Simulation summary

Compound	Case	Method	Remark	Log10 of the desorption rate constant in s⁻¹ (200 °C)	Log10 of the desorption rate constant in s⁻¹ (300 °C)	Log10 of the desorption rate constant in s⁻¹ (400 °C)
adsorbed CH3CCH on Rh(211)	-	detailed balance with unit sticking on RPBE//rev-vdW-DF2	the same calculation in rev-vdW-DF2 missed its lab check on binding energies	-2.5	1.0	3.4
adsorbed MoO2 on Mo(321)	-	detailed balance with unit sticking on r2SCAN+rVV10//rev-vdW-DF2	the same calculation in rev-vdW-DF2 missed its lab check on binding energies	-66.0	-51.3	-40.9
chd adsorbed on Si-terminated C49-TiSi2(021) (axes a < c < b)	chd: 1,3-cyclohexadiene	detailed balance with unit sticking on optB88-vdW//rev-vdW-DF2	the same calculation in rev-vdW-DF2 missed its lab check on binding energies	4.5	6.8	8.5
SiH2Br2 on the Mo/Si-terminated (110) surface of tetragonal MoSi2	-	detailed balance with unit sticking on optB88-vdW//rev-vdW-DF2	the same calculation in rev-vdW-DF2 missed its lab check on binding energies; a pose with a barely broken bond is lower; some starts fell apart, so it may be short-lived	-3.8	-0.2	2.3
CH2NH adsorbed on Al/Co-terminated CoAl(110)	-	detailed balance with unit sticking on optB88-vdW//rev-vdW-DF2	the same calculation in rev-vdW-DF2 missed its lab check on binding energies	-1.6	1.8	4.2
adsorbed CH3CHCH2 on Si-terminated Mo3Si(110)	-	detailed balance with unit sticking on rev-vdW-DF2	this method missed its lab check on binding energies	10.1	11.3	12.2
C2H2 adsorbate on the Al/Ni-terminated NiAl(110) facet	-	detailed balance with unit sticking on RPBE//rev-vdW-DF2	the same calculation in rev-vdW-DF2 missed its lab check on binding energies	2.0	4.7	6.5
adsorbed CH3CH2CH3 on Ru(0001)	-	detailed balance with unit sticking on optB88-vdW//rev-vdW-DF2	the same calculation in rev-vdW-DF2 missed its lab check on binding energies	10.3	11.1	11.6
Hhfac adsorbed on Ir(111)	Hhfac: hexafluoroacetylacetone (enol)	detailed balance with unit sticking on optB88-vdW//rev-vdW-DF2	the same calculation in rev-vdW-DF2 missed its lab check on binding energies	1.6	4.8	6.9
adsorbed CH4 on Al-terminated Al3Ta(110)	-	detailed balance with unit sticking on rev-vdW-DF2	this method missed its lab check on binding energies	11.4	11.4	11.4
CH3CH2CH3 adsorbate on the Ni/Si-terminated NiSi(111) facet	-	detailed balance with unit sticking on r2SCAN+rVV10//rev-vdW-DF2	the same calculation in rev-vdW-DF2 missed its lab check on binding energies	11.6	12.1	12.4
N2 adsorbed on Co/Si-terminated CoSi(100)	-	detailed balance with unit sticking on r2SCAN+rVV10//rev-vdW-DF2	the same calculation in rev-vdW-DF2 missed its lab check on binding energies; the slab's lower magnetic state isn't used	4.3	6.2	7.5
CH3NC(CH3)NCH2 adsorbed on CsCl-type RuSi(110) with Ru/Si termination	-	detailed balance with unit sticking on r2SCAN+rVV10//rev-vdW-DF2	the same calculation in rev-vdW-DF2 missed its lab check on binding energies	-5.9	-1.5	1.6
Al(CH3CH(CH2)CH3)2Cl/Al3Sc(111) (Al/Sc termination)	-	detailed balance with unit sticking on optB88-vdW//rev-vdW-DF2	the same calculation in rev-vdW-DF2 missed its lab check on binding energies	-2.0	1.6	4.1
AlH3 adsorbate on the Al/Ir-terminated IrAl(110) facet	-	detailed balance with unit sticking on optB88-vdW//rev-vdW-DF2	the same calculation in rev-vdW-DF2 missed its lab check on binding energies; a bond is so stretched that an adsorbate may be little more than its pieces	-20.3	-14.0	-9.6
AlH(N(CH3)2)2 adsorbed on Al-terminated θ-CuAl2(001)	-	detailed balance with unit sticking on optB88-vdW//rev-vdW-DF2	the same calculation in rev-vdW-DF2 missed its lab check on binding energies	-8.5	-3.6	-0.2